DFT results

r2SCAN+rVV10 gives the Mössbauer hyperfine parameters of 121Sb in AlCdPoSb (No. 160) an isomer shift (IS) at the Sb site relative to InSb of 1.17 mm/s, a Sb quadrupole interaction eQV_zz of 1.54 mm/s, a V$_{zz}$ at the Sb nucleus of -3.51 ×10²¹ V/m² and a Sb-site field-gradient asymmetry parameter of 0.00.

r2SCAN shifted to the HSE06 gap gives eitelite C$_{2}$MgNa$_{2}$O$_{6}$ an absorption threshold for vertical transitions at α = 1 μm⁻¹ of 7.12 eV, a computed E$_{onset}$ − E$_{g}$ of 0.54 eV, an absorption threshold for vertical transitions at α = 10 μm⁻¹ of 8.24 eV, an α$_{direct}$ at λ = 589 nm of 0.00 per μm and a theoretical maximum power conversion efficiency of a 0.5 μm thick solar cell from direct absorption of 0.0 %.

r2SCAN+rVV10 predicts that I$_{3}$O$_{9}$Tl (No. 148) has a minimum iodine–oxygen bond distance d$_{min}$ of 1.82 Å and a minimum thallium–oxygen bond distance d$_{min}$ of 2.23 Å.

r2SCAN+rVV10 gives C$_{18}$H$_{18}$O$_{2}$S$_{2}$ (No. 14) a n(C 2p) per atom summed over filled states of 2.8, a VBM-referenced center of mass of the occupied C 2p partial DOS of -4.50 eV, a n(H 1s) per atom summed over filled states of 0.7, a VBM-referenced center of mass of the occupied H 1s partial DOS of -5.21 eV, a n(O 2p) per atom summed over filled states of 4.6 and a VBM-referenced center of mass of the occupied O 2p partial DOS of -3.29 eV.

r2SCAN+U gives Ba4PuRu3O12 (R-3m) a Ba 5d PDOS at E$_{F}$ (states/eV/Ba atom) of 0.016, a Pu 6d PDOS at E$_{F}$ (states/eV/Pu atom) of 0.031, a Pu 5f PDOS at E$_{F}$ (states/eV/Pu atom) of 0.11, a Ru 4d PDOS at E$_{F}$ (states/eV/Ru atom) of 0.59 and an O 2p PDOS at E$_{F}$ (states/eV/O atom) of 0.061.

r2SCAN+rVV10 predicts that C6H18B3Cl6N3Si3 (R3c) has an elastic stiffness constant C$_{11}$ of 20.8 GPa, an elastic stiffness constant C$_{12}$ of 7.9 GPa, an elastic stiffness constant C$_{13}$ of 5.6 GPa, an elastic stiffness constant C$_{33}$ of 15.6 GPa, an elastic stiffness constant C$_{44}$ of 4.4 GPa and an elastic stiffness constant C$_{14}$ of 0.3 GPa.

hybrid DFT (HSE06) gives TlTaOBr2Cl2 (C2) a computed smallest direct gap of 3.16 eV, a computed band gap in the presence of spin-orbit coupling of 2.64 eV and a computed minimum vertical band gap in the presence of SOC of 3.05 eV.

r2SCAN+rVV10 gives SrCaMgSbAs (Cmc21) an elastic stiffness constant C$_{44}$ of 18.2 GPa, an elastic stiffness constant C$_{55}$ of 37.0 GPa and an elastic stiffness constant C$_{66}$ of 27.0 GPa.

r2SCAN+rVV10 gives K$_{3}$LiPa$_{3}$Se$_{8}$ (No. 166) a net magnetic moment μ of 0.20 μB per atom.

DFT (r2SCAN) gives Ga$_{3}$GeRh$_{2}$Sc$_{2}$ (No. 8) an interband contribution to ε$_{2}$ at 0.5 eV of 54, an interband contribution to ε$_{2}$ at 0.75 eV of 31, an interband contribution to ε$_{2}$ at 1 eV of 23, an interband contribution to ε$_{2}$ at 1.25 eV of 19, an interband contribution to ε$_{2}$ at 1.5 eV of 20 and an interband contribution to ε$_{2}$ at 2 eV of 15.

r2SCAN+rVV10 gives PtSnTe4 (P2/m) a V$_{zz}$ at the Sn nucleus of -5.98 ×10²¹ V/m² and a Sn-site field-gradient asymmetry parameter of 0.64.

DFT (r2SCAN) predicts that In$_{2}$LaY$_{9}$ (No. 123) has a largest on-site spin moment (sphere-integrated) of 0.48 μ_B.

r2SCAN+rVV10 predicts that CsOPaSe$_{2}$ (No. 11) has an energy above the convex hull of 36 meV/atom, an energy of cohesion of 5.38 eV per atom, a D$_{calc}$ of 5.62 g/cm^3 and a SOC-corrected formation energy of -2.216 eV per atom.

DFT (r2SCAN) predicts that PtSc$_{6}$Zn$_{5}$ (No. 65) has a mean atomic volume of 18.3 Å³ per atom.

r2SCAN+U predicts that FrMn$_{2}$O$_{18}$P$_{6}$ (No. 12) has a net magnetic moment μ of 0.00 μB per atom.

DFT (r2SCAN) gives GaLaPt$_{2}$Sc (No. 119) a V$_{zz}$ at the La nucleus of 13.8 ×10²¹ V/m², a La-site field-gradient asymmetry parameter of 0.00, a magnitude of C$_{Q}$(La) of 68.7 MHz, a La NQR frequency ν$_{NQR}$ (highest line) of 14.7 MHz, a V$_{zz}$ at the Sc nucleus of 1.88 ×10²¹ V/m² and a Sc-site field-gradient asymmetry parameter of 0.00.